We ran r²SCAN on an O atom (bonded to 2 In and 1 Ga; 3.08 Å from the defect) at an O vacancy holding one H (charge +1; as H on metal; the missing O was bonded to 2 In and 2 Zn; nearest metals Zn at 1.9 Å, Zn at 2.0 Å, In at 2.2 Å, In at 2.4 Å and Ga at 3.3 Å) in a-InGaZnO (In:Ga:Zn = 5:1:3) (remark: not checked against measurements; a learned potential made the glass; without the cell's charged background, about 0.2 eV higher per unit of positive charge; with the core hole its sign may differ) and found that its initial-state chemical shift of the O 1s binding energy from its mean in the defect-free film is 0.04 eV and its initial-state chemical shift of the O 1s XPS binding energy from the same atom's defect-free value is -0.12 eV. We ran r²SCAN on an O atom (bonded to 2 Ga and 1 Zn; 3.72 Å from the defect) at an O vacancy (charge +2; the missing O was bonded to 3 Ga; nearest metals Ga at 1.8 Å, Ga at 1.8 Å, Ga at 2.3 Å, Zn at 3.3 Å and Zn at 3.4 Å) in amorphous Ga-Zn oxide (Ga:Zn = 1:1) (remark: not checked against measurements; a learned potential made the glass; includes a lasting rearrangement of the glass; without the cell's charged background, about 0.2 eV higher per unit of positive charge; with the core hole its sign may differ) and found that its initial-state chemical shift of the O 1s binding energy from its mean in the defect-free film is -0.18 eV and its initial-state chemical shift of the O 1s XPS binding energy from the same atom's defect-free value is -0.05 eV. When an O atom (bonded to 1 In, 2 Ga and 1 Zn; 3.80 Å from the defect) at an O vacancy (charge +2; the missing O was bonded to 1 In and 1 Ga; nearest metals In at 2.3 Å, Zn at 2.9 Å, Ga at 3.1 Å, In at 3.2 Å and In at 3.3 Å) in amorphous InGaZnO4 generated with a cooling rate of 3 K/ps is calculated with r²SCAN (remark: not checked against measurements; a learned potential made the glass; includes a lasting rearrangement of the glass; without the cell's charged background, about 0.2 eV higher per unit of positive charge; with the core hole its sign may differ), the initial-state chemical shift of the O 1s binding energy from its mean in the defect-free film is 0.97 eV and the initial-state chemical shift of the O 1s XPS binding energy from the same atom's defect-free value is 0.21 eV. We ran r²SCAN on an O atom (bonded to 1 Ga and 3 Zn; 3.23 Å from the defect) at an O vacancy with one H 2.8 Å away (charge -1; as H on metal; the missing O was bonded to 3 Ga; the metals nearest to the vacant site are Ga at 1.5 Å, Ga at 1.6 Å, Ga at 2.5 Å, Zn at 3.3 Å and Zn at 3.7 Å) in amorphous Ga-Zn oxide (Ga:Zn = 1:2) (remark: not checked against measurements; a learned potential made the glass; metals trap two of the electrons, and in HSE06 such forms are almost never as stable as charge +1; without the cell's charged background, about 0.2 eV higher per unit of positive charge; with the core hole its sign may differ) and found that its initial-state chemical shift of the O 1s binding energy from its mean in the defect-free film is 0.11 eV and its initial-state chemical shift of the O 1s XPS binding energy from the same atom's defect-free value is -0.53 eV. We ran r²SCAN on an O atom (bonded to 3 Ga; 3.66 Å from the defect) at interstitial H (charge +1; as a hydroxyl; nearest metals Ga at 2.4 Å, Ga at 2.4 Å, Ga at 2.8 Å, Zn at 2.9 Å and Ga at 3.0 Å) in amorphous In-Ga-Zn oxide (In:Ga:Zn = 1:4:1) (remark: not checked against measurements; a learned potential made the glass; without the cell's charged background, about 0.2 eV higher per unit of positive charge; with the core hole its sign may differ) and found that its initial-state chemical shift of the O 1s binding energy from its mean in the defect-free film is 0.21 eV and its initial-state chemical shift of the O 1s XPS binding energy from the same atom's defect-free value is 0.16 eV. We ran r²SCAN on an O atom (bonded to 3 In; to 4 In without the defect; 2.73 Å from the defect) at an O vacancy with one H 3.2 Å away (charge -1; as H on metal; the missing O was bonded to 4 In; the metals nearest to the vacant site are In at 1.8 Å, In at 1.8 Å, In at 2.4 Å, In at 3.8 Å and In at 3.8 Å) in indium gallium oxide (amorphous, 3 In per 1 Ga) (remark: not checked against measurements; a learned potential made the glass; metals trap two of the electrons, and in HSE06 such forms are almost never as stable as charge +1; without the cell's charged background, about 0.2 eV higher per unit of positive charge; with the core hole its sign may differ) and found that its initial-state chemical shift of the O 1s binding energy from its mean in the defect-free film is -0.98 eV and its initial-state chemical shift of the O 1s XPS binding energy from the same atom's defect-free value is -0.53 eV. We ran r²SCAN on an O atom (bonded to 4 Ga; 2.85 Å from the defect) at an O vacancy holding one H (charge -1; as H on metal; the missing O was bonded to 1 In and 2 Ga; nearest metals Ga at 1.6 Å, In at 1.7 Å, Ga at 2.1 Å, Ga at 3.2 Å and Ga at 3.8 Å) in indium gallium oxide (amorphous, 1 In per 2 Ga) (remark: not checked against measurements; a learned potential made the glass; metals trap two of the electrons, and in HSE06 such forms are almost never as stable as charge +1; without the cell's charged background, about 0.2 eV higher per unit of positive charge; with the core hole its sign may differ) and found that its initial-state chemical shift of the O 1s binding energy from its mean in the defect-free film is 0.67 eV and its initial-state chemical shift of the O 1s XPS binding energy from the same atom's defect-free value is -0.26 eV. When an O atom (bonded to 3 Ga; 2.95 Å from the defect) at interstitial H (charge +1; as a hydroxyl; nearest metals Zn at 2.3 Å, Ga at 2.4 Å, Ga at 2.9 Å, Zn at 3.0 Å and Ga at 3.1 Å) in gallium zinc oxide (amorphous, 2 Ga per 1 Zn) is calculated with r²SCAN (remark: not checked against measurements; a learned potential made the glass; includes a lasting rearrangement of the glass; without the cell's charged background, about 0.2 eV higher per unit of positive charge; with the core hole its sign may differ), the initial-state chemical shift of the O 1s binding energy from its mean in the defect-free film is 0.30 eV and the initial-state chemical shift of the O 1s XPS binding energy from the same atom's defect-free value is 0.14 eV.